Computed values

When CaPdAgGe2 in I-4m2 is calculated with r2SCAN, the optical reflectivity R at 450 nm is 39 %, the optical reflectivity R at 550 nm is 46 %, the optical reflectivity R at 633 nm is 51 % and the optical reflectivity R at 650 nm is 51 %.

We ran r2SCAN on SrZn2Al6 in P4/mmm, tetragonal and found that its optical reflectivity R at 450 nm is 77 %, its optical reflectivity R at 550 nm is 78 %, its optical reflectivity R at 633 nm is 76 % and its optical reflectivity R at 650 nm is 75 %.

When Mg2Cu3Zn in P63/mmc is calculated with r2SCAN, the optical reflectivity R at 450 nm is 68 %, the optical reflectivity R at 550 nm is 75 %, the optical reflectivity R at 633 nm is 77 % and the optical reflectivity R at 650 nm is 77 %.

We ran r2SCAN on RuRhPt in Pmmn, orthorhombic and found that its optical reflectivity R at 450 nm is 76 %, its optical reflectivity R at 550 nm is 79 %, its optical reflectivity R at 633 nm is 80 % and its optical reflectivity R at 650 nm is 80 %.

We ran r2SCAN on Pd8Bi2Sb in C2/m and found that its optical reflectivity R at 450 nm is 50 %, its optical reflectivity R at 550 nm is 58 %, its optical reflectivity R at 633 nm is 60 % and its optical reflectivity R at 650 nm is 61 %.

When hafnium pentatelluride in Cmcm, orthorhombic is calculated with r²SCAN+rVV10, the optical reflectivity R at 450 nm is 35 %, the optical reflectivity R at 550 nm is 41 %, the optical reflectivity R at 633 nm is 48 % and the optical reflectivity R at 650 nm is 49 %.

When Ba2AuGa5 in Cmcm is calculated with r2SCAN, the optical reflectivity R at 450 nm is 53 %, the optical reflectivity R at 550 nm is 53 %, the optical reflectivity R at 633 nm is 53 % and the optical reflectivity R at 650 nm is 53 %.

When Ca3Au2In9 in Immm, orthorhombic is calculated with r2SCAN, the optical reflectivity R at 450 nm is 67 %, the optical reflectivity R at 550 nm is 66 %, the optical reflectivity R at 633 nm is 65 % and the optical reflectivity R at 650 nm is 66 %.

When Y3Sc7Ni4 in C2/m, monoclinic is calculated with r2SCAN, the optical reflectivity R at 450 nm is 48 %, the optical reflectivity R at 550 nm is 51 %, the optical reflectivity R at 633 nm is 52 % and the optical reflectivity R at 650 nm is 53 %.

We ran r2SCAN on Ba3PdAu in C2/m, monoclinic and found that its optical reflectivity R at 450 nm is 37 %, its optical reflectivity R at 550 nm is 38 %, its optical reflectivity R at 633 nm is 37 % and its optical reflectivity R at 650 nm is 37 %.

When HfZrRu in I4mm, tetragonal is calculated with r2SCAN, the optical reflectivity R at 450 nm is 56 %, the optical reflectivity R at 550 nm is 53 %, the optical reflectivity R at 633 nm is 50 % and the optical reflectivity R at 650 nm is 50 %.

We ran r2SCAN on V4FeRu3 in Pmmm and found that its optical reflectivity R at 450 nm is 63 %, its optical reflectivity R at 550 nm is 57 %, its optical reflectivity R at 633 nm is 56 % and its optical reflectivity R at 650 nm is 56 %.

When CaPdCu4 in F-43m, cubic is calculated with r2SCAN, the optical reflectivity R at 450 nm is 55 %, the optical reflectivity R at 550 nm is 57 %, the optical reflectivity R at 633 nm is 61 % and the optical reflectivity R at 650 nm is 62 %.

We ran r2SCAN on CaMgZn10 in Pmmm, orthorhombic and found that its optical reflectivity R at 450 nm is 70 %, its optical reflectivity R at 550 nm is 66 %, its optical reflectivity R at 633 nm is 65 % and its optical reflectivity R at 650 nm is 66 %.

We ran r2SCAN on Pd6Al in R-3m, rhombohedral and found that its optical reflectivity R at 450 nm is 55 %, its optical reflectivity R at 550 nm is 61 %, its optical reflectivity R at 633 nm is 64 % and its optical reflectivity R at 650 nm is 65 %.

When CrB-type niobium monoboride is calculated with r2SCAN, the optical reflectivity R at 450 nm is 43 %, the optical reflectivity R at 550 nm is 51 %, the optical reflectivity R at 633 nm is 56 % and the optical reflectivity R at 650 nm is 56 %.

When Zn13Ga3 in Amm2, orthorhombic is calculated with r2SCAN, the optical reflectivity R at 450 nm is 61 %, the optical reflectivity R at 550 nm is 57 %, the optical reflectivity R at 633 nm is 56 % and the optical reflectivity R at 650 nm is 57 %.

When MgHf4Ir5 in P4/mmm, tetragonal is calculated with r2SCAN, the optical reflectivity R at 450 nm is 39 %, the optical reflectivity R at 550 nm is 40 %, the optical reflectivity R at 633 nm is 53 % and the optical reflectivity R at 650 nm is 55 %.

When ScNiRhAl in F-43m, cubic is calculated with r2SCAN, the optical reflectivity R at 450 nm is 41 %, the optical reflectivity R at 550 nm is 39 %, the optical reflectivity R at 633 nm is 41 % and the optical reflectivity R at 650 nm is 45 %.

When RhZnGe in I4/mmm, tetragonal is calculated with r2SCAN, the optical reflectivity R at 450 nm is 52 %, the optical reflectivity R at 550 nm is 53 %, the optical reflectivity R at 633 nm is 49 % and the optical reflectivity R at 650 nm is 48 %.

When CaSc2AlO in P4/mmm, tetragonal is calculated with r2SCAN, the optical reflectivity R at 450 nm is 50 %, the optical reflectivity R at 550 nm is 55 %, the optical reflectivity R at 633 nm is 58 % and the optical reflectivity R at 650 nm is 57 %.

When Mg4NiCu in P6_222, hexagonal is calculated with r2SCAN, the optical reflectivity R at 450 nm is 73 %, the optical reflectivity R at 550 nm is 72 %, the optical reflectivity R at 633 nm is 74 % and the optical reflectivity R at 650 nm is 74 %.

We ran r²SCAN+rVV10 on TiMo2Se4S2 in P3m1 and found that its optical reflectivity R at 450 nm is 42 %, its optical reflectivity R at 550 nm is 41 %, its optical reflectivity R at 633 nm is 36 % and its optical reflectivity R at 650 nm is 36 %.

When Sc2RhIr in Fm-3m, cubic is calculated with r2SCAN, the optical reflectivity R at 450 nm is 31 %, the optical reflectivity R at 550 nm is 49 %, the optical reflectivity R at 633 nm is 64 % and the optical reflectivity R at 650 nm is 66 %.